Computed values

| Compound | Symmetry | System | Theory | Remark | Result |
|---|---|---|---|---|---|
| underdense amorphous InGaZnO4 of density 5.53 g/cm³ | - | O atom (neighbours Ga at 1.90 Å (which has 4 O), Zn at 1.96 Å (5 O), In at 2.07 Å (4 O); 2.66 Å from the defect) at an O vacancy (charge 0; the missing O was bonded to 4 In; nearest metals In at 2.0 Å, In at 2.1 Å, In at 2.5 Å, In at 2.5 Å and Ga at 3.5 Å) | LAK with a full core hole on r²SCAN geometries | such values missed their lab check; a learned potential made the glass | defect-induced shift of the same atom's O K-edge onset -0.72 eV; centre-of-gravity shift of the O K-edge absorption spectrum with respect to the same atom in the defect-free cell -0.18 eV |
| an O vacancy with added H near the interface of monoclinic HfO2(001) on amorphous SiO2 | - | 1.5 Å into the monoclinic HfO2 from interface 1 | HSE06 | one site in one model; the passivant doesn't stay bonded at the defect; the defect moves or rebonds away from this site; its depth differs with its charge; this method missed its lab check | ε(+3/+1) − E_VBM (monoclinic HfO2) 3.13 eV |
| AlSb | - | Zr_Al, +1 charge state, excluding phonon scattering by free carriers | r²SCAN + T-matrix and Boltzmann transport | this method missed its lab check on dopants that give free carriers; the defect's scattering is probably a little low | κ_lat(300 K) at a defect concentration of 1×10¹⁷ cm⁻³ 62.5 W/(m K); 300 K lattice thermal conductivity at a defect density of 1E18 cm-3 60.3 W/(m K); lattice heat conductivity for 1 × 10¹⁹ defects per cubic centimeter at 300 K 47.5 W/(m K); phonon thermal conductivity at 300 K and a defect density of 1 × 10²⁰ cm⁻³ 22.2 W/(m K); lattice thermal conductivity at 300 K for a defect concentration of 1 × 10²¹ cm⁻³ 7.24 W/(m K) |
| Ir_Al at the IrAl(110)/α-quartz SiO2(0001) coincidence interface with O-terminated SiO2 | - | one antisite atom per 1.27 nm², 10:6 coincidence of surface cells, 0° rotation, SiO2 strained by 1.4% and -0.6% | PBEsol | the same calculation in r2SCAN missed its lab check; an idealized interface, with no sites tried inside the SiO2; the partner has distorted; the conductor would break within itself first; the fracture surfaces are metastable; the bare oxygen-rich face may have a lower form | antisite-induced change in W_sep per atom, Rice–Wang thermodynamic model, antisite on the IrAl fracture surface (negative if embrittling) -0.88 eV |
| atomic sulfur incorporated interstitially just below the (0001)-oriented Ti surface | - | most stable subsurface site at depths of 2.15 to 4.3 Å, 1.9 S per nm² | rev-vdW-DF2 | magnetic, but relaxed without spin | lowest of the three vibrational frequencies of S (host atoms fixed) 350 cm⁻¹; S local vibrational mode (LVM) frequency, middle of three, host frozen 353 cm⁻¹; ν_max(S) (highest of 3 modes, fixed host) 405 cm⁻¹ |
| amorphous indium gallium zinc oxide with an atomic ratio of In:Ga:Zn = 2:1:2 | - | O atom (bonded to 1 In and 2 Zn; 3.14 Å from the defect) at interstitial H (charge -1; as H on metal; nearest metals Zn at 1.6 Å, In at 2.1 Å, In at 2.6 Å, In at 3.0 Å and In at 3.4 Å) | r2SCAN | not checked against measurements; a learned potential made the glass; usually not the lowest form at this charge; without the cell's charged background, about 0.2 eV higher per unit of positive charge; with the core hole its sign may differ | O 1s BE shift (initial state only) vs. mean O BE of the defect-free film -0.34 eV; initial-state O 1s core-level binding energy shift relative to the same atom in the defect-free structure -0.18 eV |
| encounter complex for gas-phase conversion of WHCl5 and BH3 into WH2Cl4 and BH2Cl by ligand exchange | - | S = 0 | PBE0-D3(BJ)//ωB97X-D3(BJ) | not checked against measurements | ΔH_298 with respect to the isolated reactants -44.6 kJ mol⁻¹ |
| gaseous Y(NH2)(NMe2)2 | - | name: amidobis(dimethylamido)yttrium | ωB97M-V//ωB97X-D3(BJ) | - | Y 5s character of the excess-electron orbital in the relaxed anion 42 %; Y 4d character of the excess-electron orbital in the relaxed anion 18 %; added-electron orbital character not attributable to occupied free-atom shells (geometry-optimized anion) 35 %; root-mean-square radius of the excess electron's orbital at the optimized anion geometry 2.9 Å |
| fluorinated m-HfO2(-111) at a coverage of 18.3 F atoms nm⁻² | - | C atom (bonded to 3 H and C) of intact adsorbed AlMe2(OiPr), adsorbate coverage of 0.76 per nm² | r²SCAN on r²SCAN+rVV10 geometries | the surface is metastable, as it has a lower form; a bond of the surface opens | ground-state partial charge on C from Bader analysis 0.04 e; Bader charge of C with the core hole (hole charge included) -1.11 e; extra electrons in the adsorbate's Bader volumes with the core hole relative to the ground state (overestimate of charge transfer) 0.11 |
| zincblende Si0.5Ge0.5 | - | Ag_Si, an ordered alloy, charge +1, spin 1, about Cs symmetry, nucleus: Si with 4 Ge at 2.38 to 2.40 Å, 6.21 Å from the atom with the most spin, mean of 2 alike | DD-PBE0 on HSE06 geometries | - | Voronoi atomic spin population ρ 0.037 electrons |
| a shorted capacitor of wurtzite ZnO (0001) between Ti-ended TiC(111) electrodes | - | 8 cation planes thick, rock-salt TiC strained to fit the film, single domain, planes counted from the interface that the polarization points away from | r²SCAN+rVV10 | not checked against measurements; the electrode is strained by up to 5.7%; an interface reacted | N(EF) in cation plane 1 0.011 per eV per cation; N(EF) in cation plane 2 0.0077 per eV per cation; N(EF) in cation plane 3 0.0034 per eV per cation; N(EF) in cation plane 4 0.0013 per eV per cation; N(EF) in cation plane 5 0.00057 per eV per cation; N(EF) in cation plane 6 0.0027 per eV per cation |
| BF3 adsorbed on hydroxylated wurtzite ZnO(0001), with 5.6 bridging OH per nm² | - | coverage 0.92 per nm², intact | r²SCAN+rVV10 | not checked against measurements; the slab has an unscreened polarization field; a bond of the surface opens | E_slab+ads − E_slab − E_ads,free -2.43 eV |
| Re | #194 | vacancy-assisted Cd migration, replacing rhenium, with a rhenium-site vacancy as its partner | r2SCAN | not checked against measurements | migration barrier within the (001) plane 1.85 eV; upper bound on the migration barrier for three-dimensional diffusion 1.97 eV; maximum saddle-point energy of the dopant-moving jumps, with the lowest dopant–vacancy pair as zero 1.17 eV; vacancy–solute binding energy, positive for attraction 0.36 eV |
| reaction Ir(MeCp)(cod)* + H* → Ir(cod)* + MeCpH* on Ir(100) | - | MeCpH: 1-methylcyclopentadiene, cod: 1,5-cyclooctadiene | harmonic transition-state theory on r²SCAN+rVV10//rev-vdW-DF2 | the same calculation in rev-vdW-DF2 missed its lab check on barriers; the path may rise further; only an estimate, as no saddle converged | log10 of the forward rate constant in s⁻¹ at 200 °C, per site at unit coverages 11.8; log10 of the forward rate constant in s⁻¹ at 300 °C, per site at unit coverages 11.8; log10 of the forward rate constant in s⁻¹ at 400 °C, per site at unit coverages 11.7; common logarithm of the rate constant of the back reaction in s⁻¹ per site, at 300 °C and unit coverages -17.2 |
| Si on one N site 4.3 Å below the TiN(100) surface | - | - | BEEF-vdW on rescaled rev-vdW-DF2 geometries | the same calculation in rev-vdW-DF2 missed its lab check on pure metals; run without spin, though it may be magnetic | substitutional formation energy of Si on the N site relative to bulk Si and NH3(g) − 3/2 H2 5.62 eV |
| amorphous In-Ga oxide (In:Ga = 1:1) | - | O atom (bonded to 2 In and 2 Ga; 3.71 Å from the defect) at an O vacancy holding one H (charge -1; as H on metal; the missing O was bonded to 3 In and 1 Ga; nearest metals In at 1.6 Å, Ga at 1.7 Å, In at 2.4 Å, In at 2.4 Å and Ga at 3.6 Å) | r2SCAN | such values missed their lab check; a learned potential made the glass; metals trap two of the electrons, and in HSE06 such forms are almost never as stable as charge +1 | nuclear quadrupole coupling constant C_Q of ¹⁷O 3.31 MHz; η (EFG) 0.07 |
| clean Co(0001) surface after uptake of 19.0 H atoms/nm² | - | 0.63 nm² supercell | r²SCAN+rVV10 | from a provisional projection | avg. ICOHP (Co–Co back bonds, intact), before modification, surface Co binding 3 added H -1.26 eV; ICOHP_avg,after of retained Co–Co back bonds for surface Co coordinated by 3 added H -1.00 eV |
| barium-doped Hf0.5Zr0.5O2 in the polar Pca2_1 phase, Ba on 6.25% of cation sites with compensating V_O on 3.12% of O sites | - | film orientation (111), biaxial strain -2%, one Hf15Zr15Ba2O62 SQS, switching path: uniform, via Pbcm, oxygen through the cation planes | r2SCAN | the same calculation in r2SCAN+rVV10 missed its lab check; real films switch at far lower fields | forward-switching intrinsic Ec, from the steepest gradient of the energy–polarization path 15.8 MV/cm; homogeneous-switching coercive field from the path's steepest slope, backward 17.4 MV/cm |
| complex of WH4Br with SiH3Br formed when WH3Br2 and SiH4 exchange ligands in the gas phase | - | calculated as a doublet | r²SCAN-D4//ωB97X-D3(BJ) | not checked against measurements; strong spin-orbit coupling is left out | ΔH_298 with respect to the isolated reactants -20.6 kJ mol⁻¹ |
| reaction HfCp2N* + H* → HfCpN* + CpH* on Hf/N-terminated HfN(100) | - | - | harmonic transition-state theory on r²SCAN+rVV10//rev-vdW-DF2 | the same calculation in rev-vdW-DF2 missed its lab check on barriers; an adsorbate's ring lies on the surface, and has nearly left its metal; the saddle is only one stage's, and another may be higher; the barrier may be far too high, as the path may not begin at the reactant's lowest pose; DFT didn't follow the whole path | log10 of the forward rate constant in s⁻¹ at 200 °C, per site at unit coverages -14.8; log10 of the forward rate constant in s⁻¹ at 300 °C, per site at unit coverages -9.9; log10 of the forward rate constant in s⁻¹ at 400 °C, per site at unit coverages -6.4 |
| the aqueous cleavage of the B-O bond of BF2-OSi(OH)3 (a cluster model of borosilicate glass) by water (helped by NH3) | - | 3 further explicit waters, etchant at 1 mol/L, associative path | PBE0-D3(BJ)/SMD//B3LYP-D4 | this method missed its lab check; no saddle was found, so a constrained structure stands in for it; in ωB97M-V/SMD it lies below a neighboring minimum, so is no barrier from that side | relative Gibbs free energy of TS1 (B-O bond forming and 2 H transfers, 25 °C, separated reactants set to zero) 0.9 kJ mol⁻¹ |
| reaction Ru(EtCp)(dmpd)* → Ru(cyclo[C(CH2CH3)CCHCHCH])(dmpd)* + H* on Ru(10-15) | - | dmpd: 2,4-dimethylpentadienyl | r²SCAN+rVV10//rev-vdW-DF2 | the same calculation in rev-vdW-DF2 missed its lab check; the barrier may be far too high, as the path may not begin at the reactant's lowest pose; no saddle, as the path falls straight to the products | energy barrier of the proposed pathway from the adsorbed reactant 0.39 eV; maximum energy along the proposed reaction path, relative to the gas-phase reactant -4.31 eV |
| gas-phase abstraction MoHCp(CO)3 + NH2 → MoCp(CO)3 + NH3 | - | - | ωB97X-D3(BJ) | - | Hirshfeld stockholder charge on the first product's molybdenum atom 0.32 e; new N–H bond length in the second product 1.01 Å; Mayer bond order of the new N-H bond in the second product 1.00; Hirshfeld charge of the nitrogen atom in the second product -0.33 e |
| Ni3Al | #221 | S_i diffusion, at 1 bar S2, assuming a dilute solution and no compound formation | r²SCAN + harmonic transition-state theory | not checked against measurements; run without spin, though r2SCAN would give the crystal moments | log₁₀ of the permeability Φ (atoms m⁻¹ s⁻¹) at 100 °C -15.3; log₁₀ of the permeability Φ (atoms m⁻¹ s⁻¹) at 400 °C -0.5; log₁₀ of the permeability Φ (atoms m⁻¹ s⁻¹) at 800 °C 6.4 |